## reduced-density amorphous InGaZnO4 (ρ = 5.24 g cm⁻³), In atom (neighbours O at 2.06, 2.13, 2.17, 2.18, 2.28 and 2.42 Å; nearest metal In at 3.28 Å; 4.45 Å from the defect) at an O vacancy (charge +1; the missing O was bonded to 2 In and 2 Zn; nearest metals In at 1.8 Å, In at 2.1 Å, Zn at 2.2 Å, Zn at 2.3 Å and Ga at 3.4 Å)
r2SCAN meta-GGA results
remark: not checked against measurements; a learned potential made the glass; this method's Ga and In couplings were 30 to 70% too small in two measured radicals; the isotropic part lacks core polarization; this form is never the stable one in HSE06
isotropic hyperfine constant A_iso of ¹¹⁵In: 58.2 MHz
¹¹⁵In A-tensor principal value (smallest by absolute value): 55.5 MHz
¹¹⁵In A-tensor principal value (middle by absolute value): 56.0 MHz
¹¹⁵In HFCC (largest-magnitude principal component): 63.1 MHz

## amorphous oxide with a metal composition of In:Ga:Zn = 3:1:1, In atom (neighbours O at 2.06, 2.07, 2.13, 2.14 and 2.24 Å; nearest metal In at 3.18 Å; 4.23 Å from the defect) at an O vacancy (charge +1; the missing O was bonded to 2 In and 1 Zn; nearest metals In at 1.5 Å, In at 2.5 Å, Zn at 2.7 Å, Ga at 3.2 Å and In at 3.5 Å)
LAK on r2SCAN geometries results
remark: not checked against measurements; a learned potential made the glass; the isotropic part lacks core polarization; this form is never the stable one in HSE06
isotropic hyperfine constant A_iso of ¹¹⁵In: 20.9 MHz
¹¹⁵In A-tensor principal value (smallest by absolute value): 20.5 MHz
¹¹⁵In A-tensor principal value (middle by absolute value): 20.6 MHz
¹¹⁵In HFCC (largest-magnitude principal component): 21.7 MHz

## amorphous oxide with a metal composition of In:Ga:Zn = 2:1:1, In atom (neighbours O at 2.11, 2.15, 2.16, 2.18, 2.23 and 2.33 Å; nearest metal In at 3.07 Å; 3.88 Å from the defect) at an O vacancy (charge +1; the missing O was bonded to 2 In and 2 Zn; nearest metals In at 2.1 Å, Zn at 2.2 Å, In at 2.3 Å, Zn at 2.5 Å and Zn at 3.5 Å)
r2SCAN meta-GGA results
remark: not checked against measurements; a learned potential made the glass; it may ionize in a larger cell; this method's Ga and In couplings were 30 to 70% too small in two measured radicals; the isotropic part lacks core polarization; this form is never the stable one in HSE06
isotropic hyperfine constant A_iso of ¹¹⁵In: 72.1 MHz
¹¹⁵In A-tensor principal value (smallest by absolute value): 71.8 MHz
¹¹⁵In A-tensor principal value (middle by absolute value): 72.0 MHz
¹¹⁵In HFCC (largest-magnitude principal component): 72.5 MHz

## amorphous In-Ga-Zn oxide (In:Ga:Zn = 3:2:1), In atom (neighbours O at 2.03, 2.06, 2.10, 2.21 and 2.30 Å; nearest metal Ga at 3.13 Å; 2.44 Å from the defect) at an O vacancy (charge +1; the missing O was bonded to 3 In; nearest metals In at 2.1 Å, In at 2.4 Å, In at 3.2 Å, In at 3.3 Å and Ga at 3.5 Å)
HSE06 on r2SCAN geometries results
remark: not checked against measurements; a learned potential made the glass; it may ionize in a larger cell; this method's Ga and In couplings were 30 to 70% too small in two measured radicals; the isotropic part lacks core polarization; this form is never the stable one in HSE06
isotropic hyperfine constant A_iso of ¹¹⁵In: 637 MHz
¹¹⁵In A-tensor principal value (smallest by absolute value): 624 MHz
¹¹⁵In A-tensor principal value (middle by absolute value): 625 MHz
¹¹⁵In HFCC (largest-magnitude principal component): 662 MHz